When the gas-phase dissociative electron attachment e⁻ + PhNMe2 → Ph + NMe2⁻ (parent molecule: N,N-dimethylaniline) is calculated with ωB97M-V//ωB97X-D3(BJ) (remark: not checked against measurements), the thermochemical threshold Eth(0 K) is 3.54 eV.